Computed values

We ran MS1 on La2Rh4Si4ON (P4/mmm) (remark: doubtful: it includes the strain energy of another functional's geometry) and found that its E_f is -1.29 eV atom⁻¹.
When MnCo₄In₃ (#166) is calculated with PBEsol+DMFT, the largest screened d-shell local moment in the paramagnetic phase is 3.589 Bohr magnetons and the largest instantaneous d-shell magnetic moment is 3.739 Bohr magnetons.
We ran WC on Sn₃Bi₆SbAs₂ (#12) and found that its average DOS within approximately ±0.4 eV of the Fermi level is 0.545 states/eV per atom.
We ran vdW-DF-cx on Co₃Ni₂ (#123) (remark: doubtful: it includes the strain energy of another functional's geometry) and found that its E_f is 0.01 eV atom⁻¹.
When SrTaNO2 (Pmc21) (+2% uniaxial strain along [010]) is calculated with LC-ωPBE, the photon energy at which the absorption coefficient reaches 10 μm⁻¹ is 7.767 eV, the reflectance at 589 nm is 10.35 %, the refractive index at 589 nm is 1.948, the k at 589 nm is 0.000, the refractive index at 193 nm is 2.178 and the k at 193 nm is 0.000.
When KNiGaF₆ (#149) is calculated with PET-OMat-S (machine-learned potential), the bulk modulus B0 is 38 GPa.
When W₂MoSe₆ (#187) (biaxially strained by +1.5% in the (0001) plane, cell otherwise fixed) is calculated with HSE06+D3, the average electron effective mass is 0.61 m0.
We ran TASK on PdNiGe₂ (#11) (-3.6% strain along [001], no Poisson relaxation) and found that its calculated electronic band gap is 0.00 eV.
We ran DFT-LDA on L21 UNi₂In ((001) biaxial strain, ε = +2.4%) and found that its average DOS within approximately ±0.2 eV of the Fermi level is 1.506 states/eV per atom, its mean Fermi speed is 1.794 10⁵ m/s, its total energy per atom referenced to zero strain is 14.90 meV per atom and its avg. in-plane stress (+ = tension) is 6.196 GPa.
We ran DFT (PBEsol) on CoNi₃Ag₄ (#160) and found that its E_f is 0.29 eV atom⁻¹.
We ran TASK on C₃₆H₃₂O₄ (#2) (at 2 gigapascals) and found that its calculated smallest valence-to-conduction band gap at the same k-point is 3.918 eV.
We ran HSE06+D3 on C6H4F8N2O6 (P-1) (at 1 GPa) and found that its calculated smallest valence-to-conduction band gap at the same k-point is 6.349 eV.